At the AM05 level, a neutral phosphorus interstitial in trigonal MoP (P3m1) (36-atom cell, P-rich growth conditions) (remark: doubtful: it includes the strain energy of another functional's geometry) shows a formation energy of 4.02 eV. According to DFT (LDA), a neutral Ba vacancy in CsBaSb4 (Pm) (36-atom cell, from the pure elements) (remark: doubtful: it includes the strain energy of another functional's geometry) has a formation energy of 3.98 eV. According to DFT-PBE, a neutral silicon interstitial in monoclinic SiO₂ (C2) (24-atom cell, O-rich growth conditions) (remark: doubtful: it includes the strain energy of another functional's geometry) has a formation energy of 11.10 eV. At the MACE-MPA-0 (machine-learned potential) level, a neutral vacancy on the aluminum sublattice (next to 1 As and 3 Sb) in monoclinic Al₃AsSb₂ (Cm) (30-atom cell, chemical potentials of the pure elements) shows a formation energy of 1.78 eV. At the DFT-PBEsol level, a neutral La-on-Y antisite (next to 12 Al and 4 Y) in LaY3Al8 (P-4m2) (24-atom cell, from the pure elements) (remark: doubtful: it includes the strain energy of another functional's geometry) shows a formation energy of 0.25 eV. At the DFT-PBE level, a neutral O vacancy (next to 1 Ti and 1 Zr) in Ba3ZrTi2O9 (Cmm2) (30-atom cell, from the pure elements) (remark: doubtful: it includes the strain energy of another functional's geometry) shows a formation energy of 5.85 eV. According to MACE-MPA-0 (machine-learned potential), a neutral Te-on-Pb antisite (next to 2 Se and 4 Te) in Pb2Sn4Se3Te3 (P2/m) (24-atom cell, from the pure elements) has a formation energy of 1.39 eV. According to PET-OMat-S (machine-learned potential), the neutral nitrogen interstitial in alpha-Fe (32-atom cell, chemical potentials of the pure elements) has a formation energy of 0.15 eV. At the PBE+D3(BJ) level, a neutral vacancy on the sulfur sublattice (site 3 of 3) in trigonal ordered SnS₁.₅Te₀.₅ (P3m1) (24-atom cell, chemical potentials of the pure elements) shows a formation energy of 0.88 eV. According to SevenNet-0 (machine-learned potential), a neutral titanium-on-tellurium antisite (next to 3 Ti) in trigonal HfTiSe₂Te₂ (P3m1) (24-atom cell, chemical potentials of the pure elements) (remark: doubtful: it includes the strain energy of another functional's geometry) has a formation energy of 2.07 eV. According to r2SCAN+D4, a neutral selenium-on-tellurium antisite (site 1 of 2) in monoclinic Cd₅S₂SeTe₂ (Cm) (30-atom cell, chemical potentials of the pure elements) (remark: doubtful: it includes the strain energy of another functional's geometry) has a formation energy of -0.50 eV. At the TPSS level, a neutral cobalt-on-germanium antisite in rhombohedral ordered CoGe₀.₂₅Si₀.₇₅ (R3) (32-atom cell, chemical potentials of the pure elements) (remark: doubtful: it includes the strain energy of another functional's geometry) shows a formation energy of 1.24 eV. According to DFT-PBE, the neutral hydrogen interstitial in monoclinic CaV₂O₆ (C2/m) (27-atom cell, chemical potentials of the pure elements) (remark: doubtful: it includes the strain energy of another functional's geometry) has a formation energy of -0.05 eV. At the AM05 level, a neutral vacancy on the silicon sublattice (next to 1 C) in trigonal CSi₃ (P3m1) (36-atom cell, Si-rich growth conditions) (remark: doubtful: it includes the strain energy of another functional's geometry) shows a formation energy of -0.66 eV. According to optB88-vdW, a neutral vacancy on the germanium sublattice (next to 4 Ge) in monoclinic Ge₂SiC (Cm) (32-atom cell, chemical potentials of the pure elements) (remark: doubtful: it includes the strain energy of another functional's geometry) has a formation energy of -0.16 eV. At the DFT-PBE level, a neutral vacancy on the oxygen sublattice (next to 3 Mn) in hexagonal In₂MnFeO₆ (P6̄m2) (30-atom cell, chemical potentials of the pure elements) shows a formation energy of 3.42 eV. At the SevenNet-0+D3(BJ) (machine-learned potential) level, a neutral vacancy on the oxygen sublattice (site 3 of 4) in monoclinic ordered Si₀.₇₅Ge₀.₂₅O₂ (C2) (48-atom cell, chemical potentials of the pure elements) shows a formation energy of 5.36 eV. According to PET-OMat-S (machine-learned potential), a neutral Sn vacancy (site 2 of 3) in SnSiC2 (P3m1) (36-atom cell, from the pure elements) has a formation energy of 5.57 eV. According to DFT-PBEsol, a neutral Sr-on-Ba antisite (next to 8 Ba) in Ba3Sr (Fm-3m) (32-atom cell, Ba-rich) has a formation energy of -0.06 eV. At the DFT-r2SCAN level, a neutral vacancy on the selenium sublattice (next to 2 Ta and 1 Zr) in a sheet of HfZrTaSe₆ (27-atom cell, chemical potentials of the pure elements) shows a formation energy of 2.58 eV. According to DFT (LDA), a neutral vacancy on the nickel sublattice (site 1 of 2) in orthorhombic CoNi₃Si₈ (Cmmm) (24-atom cell, chemical potentials of the pure elements) (remark: doubtful: it includes the strain energy of another functional's geometry) has a formation energy of 2.90 eV. At the SevenNet-0 (machine-learned potential) level, a neutral Te vacancy in rock-salt SnTe (Fm-3m) (32-atom cell, Te-rich) shows a formation energy of 1.54 eV. At the DFT-r2SCAN level, a neutral vacancy on the barium sublattice in orthorhombic BaTiO₃ (biaxially strained by +2.4% in the (001) plane, supercell of 30 atoms, pure-element chemical potentials) (remark: doubtful: it includes the strain energy of another functional's geometry) shows a formation energy of 9.84 eV. At the DFT-PBEsol level, a neutral vacancy on the boron sublattice in monoclinic LiBO₂ (32-atom cell, chemical potentials of the pure elements) shows a formation energy of 9.12 eV.